Calculated properties

With DFT (PBE), we obtain for Ta3Ni3B (space group Fd-3m) a unit-cell edge length a of 11.44 Å.
With MACE-MPA-0 (machine-learned potential), we obtain for CrTi2TaC4 (space group Cmmm) a Voigt–Reuss–Hill shear modulus of 195.5 GPa and a Young's modulus (Voigt–Reuss–Hill average) of 478.3 GPa.
Calculations on HfVSi2 (space group Pmn21) with AM05 yield a density of states within about 0.2 eV of the Fermi energy of 0.642 states/eV per atom.
With PBE+D3(BJ), we obtain for 4H-SnS2 (space group P6_3mc) (biaxial ε_∥ = +1.6%, (0001) plane) an average volume per atom of 23.1 Å³/atom.
With DFT (PBEsol), we obtain for In2AlN3 (space group Cmc2_1) (biaxial ε_∥ = +1.5%, (100) plane) a calculated min. direct gap of 0.471 eV.
Calculations on CsGeI2Br (space group Pmmm) (ε_[100] = +1%, uniaxial) with DFT (PBE) yield a calculated min. direct gap of 1.878 eV.
With PET-OMat-S (machine-learned potential), we obtain for Pb2CGe (space group P-4m2) a Voigt–Reuss–Hill shear modulus of 17.71 GPa, a Young's modulus (Voigt–Reuss–Hill average) of 47.85 GPa, a second-order elastic constant C11 of 71.01 GPa, a second-order elastic constant C12 of 46.69 GPa, a second-order elastic constant C13 of 45.38 GPa and a second-order elastic constant C33 of 65.37 GPa.
With SevenNet-l3i5+D3(BJ) (machine-learned potential), we obtain for TiSiO4 (space group Cmmm) (remark: without LO-TO splitting) a highest Γ-point phonon frequency of 816 cm⁻¹.
Calculations on SnSi3O8 (space group Cmmm) (Cmm2 order) with rigid-ion Morse (force field) yield an average volume per atom of 9.2 Å³/atom.
With DFT (PBE), we obtain for sphalerite (ZnS) (biaxial ε_∥ = +2%, (001) plane) a calculated energy gap of 2.19 eV. In experiments on unstrained ZnS (sphalerite, F-43m), the band gap is 3.6 eV (at Γ).
With DFT (PBEsol), we obtain for CdB2HfO6 (space group R-3) (at 4.5 GPa) an average volume per atom of 10.5 Å³/atom.
Calculations on Mn2Bi3O7 (space group Cmc2_1) with r2SCAN meta-GGA yield a net magnetization of 0.75 Bohr magnetons per atom.
With MACE-MPA-0 (machine-learned potential), we obtain for Ag2MnSnS4 (space group I-42m) (biaxial ε_∥ = +2%, (001) plane) an average volume per atom of 24.1 Å³/atom.
With HSEsol, we obtain for a 2D sheet of GeSb2Te4 a calculated min. direct gap of 0.768 eV.
Calculations on Ti4Ir5Ni (space group P4/mmm) with MACE-MPA-0 (machine-learned potential) yield a softest optical mode frequency at q = 0 (negative if unstable) of 45.02 cm⁻¹.
With DFT-LDA, we obtain for rock-salt GeSe a Debye temperature from elastic constants of 353.7 K.
Calculations on Ga3AsSb2 (space group I-4m2) (biaxial ε_∥ = +4.5%, (001) plane) with DFT-LDA yield a unit-cell edge length a of 4.376 Å, a cell parameter along the c axis of 16.86 Å, a ρ of 5.426 g/cm^3, a ⟨d_NN⟩ of 2.585 Å, a shortest As–X distance (X in the first shell) of 2.535 Å and a longest As bond length in the first coordination shell of 2.535 Å.
Calculations on CoPt2Ni (space group Pmmm) with DFT-LDA yield a net magnetization of 0.82 Bohr magnetons per atom.
Calculations on a 2D sheet of WS2 (-2% in-plane biaxial strain) with HSE06 hybrid DFT yield an electron affinity of 3.51 eV.
Calculations on cubic perovskite SrRuO3 with DFT-LDA yield a net magnetization of 0.19 Bohr magnetons per atom. Measurements on SrRuO3 (perovskite) find a saturation moment per atom of 0.32 μB (approximate, ground state).
With DFT (PBE), we obtain for CoCu (space group P6_3/mmc) an average volume per atom of 11.4 Å³/atom.
With DFT (PBEsol), we obtain for a sheet of ZrSnSe4 (+4.8% uniaxial strain in its plane, at right angles to a shortest lattice vector, other dimensions held) a density of states within about 0.2 eV of the Fermi energy of 0.196 states/eV per atom, an energy relative to the unstrained structure of 14.87 meV atom⁻¹ and a uniaxial stress (tension positive) of 2.343 N/m.
Calculations on a sheet of Ge2PBr with DFT (PBE) yield an orientationally averaged effective hole mass (harmonic average) of 0.389 m_0.
With HSE06@PBE, we obtain for HfSnGe2O8 (space group I-4) (+0.8% uniaxial strain along [001]) a calculated min. direct gap of 4.166 eV.
Calculations on Na2Hg2CSe (space group P-6m2) with MACE-MPA-0 (machine-learned potential) yield a softest optical mode frequency at q = 0 (negative if unstable) of -58.57 cm⁻¹.
Calculations on a 2D sheet of BaGeO2 with DFT (PBE) yield an electron affinity of 0.94 eV.
With GFN1-xTB (tight binding), we obtain for ZrGeSi4N8 (space group Pm) (-3.6% biaxial (001) strain at constant perpendicular cell length) a calculated energy gap of 1.78 eV.
With PET-OMAD-S+D3(BJ) (machine-learned potential), we obtain for ordered Ga0.625Al0.375Se (space group P3m1) a ΔH_f of -0.55 eV per atom.
With DFT (PBE), we obtain for ordered Hf0.5Zr0.5C (space group R-3m) (biaxial ε_∥ = +1%, (0001) plane) a unit-cell edge length a of 3.342 Å, a cell parameter along the c axis of 32.25 Å, a ρ of 9.379 g/cm^3, a ⟨d_NN⟩ of 2.348 Å, a shortest Zr–X distance (X in the first shell) of 2.359 Å and a longest Zr bond length in the first coordination shell of 2.362 Å.
Calculations on ordered Ge0.75Si0.25 (space group P3m1) with GFN1-xTB (tight binding) (remark: without LO-TO splitting) yield a highest Γ-point phonon frequency of 323 cm⁻¹.
With PBE+D3(BJ), we obtain for VWN2Se2 (space group P4/mmm) (biaxial ε_∥ = +1.5%, (001) plane) an average volume per atom of 14.4 Å³/atom.
With DFT (PBE), we obtain for ordered InP0.2As0.4Sb0.4 (space group R3m) (remark: doubtful) a density of states within about 0.2 eV of the Fermi energy of 0.041 states/eV per atom.